First-principles data

| Compound | Space group | Case | Method | Remark | Result |
|---|---|---|---|---|---|
| Si$_{5}$C$_{4}$Ge | Cm | substitutional P on the Si site (site 3 of 5), 1 in 15 | PBE | - | electronic DOS in a window of about ±0.4 eV centered on the Fermi energy 0.134 states/eV per atom |
| cubic Laves phase HfNi$_{2}$ | - | - | r2SCAN | - | electronic DOS in a window of about ±0.4 eV centered on the Fermi energy 0.654 states/eV per atom |
| CoPt$_{2}$NiSi$_{4}$ | Pm | substitutional Al on the Ni site, 1 in 4 | r2SCAN | - | electronic DOS in a window of about ±0.4 eV centered on the Fermi energy 0.265 states/eV per atom |
| VMoN$_{2}$ | P$\bar{3}$m1 | - | PBEsol | - | electronic DOS in a window of about ±0.4 eV centered on the Fermi energy 0.450 states/eV per atom |
| TiMoTe$_{4}$ | P$\bar{6}$m2 | substitutional Bi on the Te site (next to 3 Ti), 1 in 16 | rev-vdW-DF2 | - | electronic DOS in a window of about ±0.4 eV centered on the Fermi energy 0.501 states/eV per atom |
| rock-salt ScP | Fm-3m | - | r2SCAN | - | electronic DOS in a window of about ±0.4 eV centered on the Fermi energy 0.109 states/eV per atom |
| In2PSb | R3m | - | r2SCAN | - | electronic DOS in a window of about ±0.4 eV centered on the Fermi energy 0.047 states/eV per atom |
| Ca$_{2}$Y$_{2}$CAs$_{2}$ | P$\bar{6}$m2 | substitutional N on the C site, 1 in 4 | AM05 | doubtful: the average over energy may be far from the value at the Fermi level itself, and can even change the other way | electronic DOS in a window of about ±0.4 eV centered on the Fermi energy 0.178 states/eV per atom |
| Nb$_{2}$Mo$_{4}$IrPt | Pm | neutral Mo on the Nb site (site 2 of 2), 32-atom cell | LDA | - | electronic DOS in a window of about ±0.4 eV centered on the Fermi energy 1.019 states/eV per atom |
| TiPtS2Se2 | P-3m1 | Fe substituting for Ti, 1 in 4 | SCAN | - | electronic DOS in a window of about ±0.4 eV centered on the Fermi energy 0.324 states/eV per atom; spin polarisation near the Fermi level -3.60 %; total spin moment per cell 4.866 Bohr magnetons; maximum local spin moment 3.585 Bohr magnetons |
| Co$_{2}$NiCu | Pmm2 | substitutional Pt on the Cu site, 25% Pt | r2SCAN | - | electronic DOS in a window of about ±0.4 eV centered on the Fermi energy 0.877 states/eV per atom; spin polarisation near the Fermi level -68.59 %; total spin moment per cell 17.63 Bohr magnetons; maximum local spin moment 1.948 Bohr magnetons |
| CaAgGe | P$\bar{6}$2m | - | PBEsol | - | electronic DOS in a window of about ±0.4 eV centered on the Fermi energy 0.525 states/eV per atom |
| W$_{2}$MoGeSi$_{5}$ | P1 | substitutional In on the Ge site, 1 in 4 | r²SCAN+SOC | - | electronic DOS in a window of about ±0.4 eV centered on the Fermi energy 0.152 states/eV per atom |
| HfN | P6$_{3}$/mmc | neutral O in an interstitial position, 36-atom cell | PBEsol | doubtful: the average over energy may be far from the value at the Fermi level itself, and can even change the other way | electronic DOS in a window of about ±0.4 eV centered on the Fermi energy 0.229 states/eV per atom |
| YCo2Ge2 | I4/mmm | - | PBEsol | doubtful: the average over energy may be far from the value at the Fermi level itself, and can even change the other way | electronic DOS in a window of about ±0.4 eV centered on the Fermi energy 0.679 states/eV per atom |
| Zr$_{5}$Al$_{2}$C$_{3}$ | C2/m | substitutional N on the C site (site 2 of 2), 1 in 9 | PBE | - | electronic DOS in a window of about ±0.4 eV centered on the Fermi energy 0.326 states/eV per atom |
| SnPtTe$_{4}$ | P2/m | substitutional Ta on the Sn site, 1 in 4 | LDA | - | electronic DOS in a window of about ±0.4 eV centered on the Fermi energy 0.488 states/eV per atom |
| Si$_{4}$Ge$_{3}$Sn | P3m1 | substitutional Al on the Si site (next to 4 Si), 25% Al | WC | - | electronic DOS in a window of about ±0.4 eV centered on the Fermi energy 0.242 states/eV per atom |
| HfZrC$_{2}$ | R$\bar{3}$m | substitutional F on the C site, 12.5% F | PBE | - | electronic DOS in a window of about ±0.4 eV centered on the Fermi energy 0.248 states/eV per atom |
| ScSbSeTe$_{2}$ | R3m | substitutional I on the Te site (next to 3 Sc), 1 in 14 | LDA | doubtful | electronic DOS in a window of about ±0.4 eV centered on the Fermi energy 0.177 states/eV per atom |
| Hf$_{2}$CSn MAX phase | P6$_{3}$/mmc | substitutional S on the C site, 1 in 8 | PBEsol | doubtful | electronic DOS in a window of about ±0.4 eV centered on the Fermi energy 0.329 states/eV per atom |
| MoAlB MAB phase | - | substitutional Ga on the Al site, 25% Ga | PBE | - | electronic DOS in a window of about ±0.4 eV centered on the Fermi energy 0.230 states/eV per atom |
| Sn$_{2}$S$_{3}$Te | P3m1 | - | PBE+D3(BJ) | - | electronic DOS in a window of about ±0.4 eV centered on the Fermi energy 0.254 states/eV per atom |
| HfNiAl | P$\bar{6}$2m | - | LDA | - | electronic DOS in a window of about ±0.4 eV centered on the Fermi energy 0.480 states/eV per atom |
| TaWMoP3 | Amm2 | neutral W-on-Ta antisite, 30-atom cell | LDA | - | electronic DOS in a window of about ±0.4 eV centered on the Fermi energy 0.407 states/eV per atom |
| Ga$_{4}$Sb$_{3}$P | P$\bar{4}$3m | substitutional Se on the Sb site, 16.7% Se | LAK | - | electronic DOS in a window of about ±0.4 eV centered on the Fermi energy 0.162 states/eV per atom |
| MgCu2-type CaAl$_{2}$ | - | substitutional Ga on the Al site, 1 in 16 | RPBE+D3 | - | electronic DOS in a window of about ±0.4 eV centered on the Fermi energy 0.507 states/eV per atom |
| WMoN$_{2}$ | P3m1 | - | LDA | - | electronic DOS in a window of about ±0.4 eV centered on the Fermi energy 0.363 states/eV per atom |
| C15 ScNi$_{2}$ | - | substitutional Al on the Ni site, 1 in 16 | PBE | - | electronic DOS in a window of about ±0.4 eV centered on the Fermi energy 0.779 states/eV per atom |
| Co$_{2}$HfSi$_{2}$ | I4/mmm | substitutional Ru on the Co site, 1 in 10 | LDA | - | electronic DOS in a window of about ±0.4 eV centered on the Fermi energy 0.540 states/eV per atom |
| tetragonal TiNbW2Al12 | I4/mmm | neutral vacancy on the Al sublattice (VAl) (next to 8 Al, 1 Nb, 1 Ti and 2 W), supercell size: 32 atoms | r2SCAN | - | electronic DOS in a window of about ±0.4 eV centered on the Fermi energy 0.250 states/eV per atom |
| Ta$_{2}$CN | P3m1 | neutral C vacancy, 36-atom cell | r2SCAN | - | electronic DOS in a window of about ±0.4 eV centered on the Fermi energy 0.448 states/eV per atom |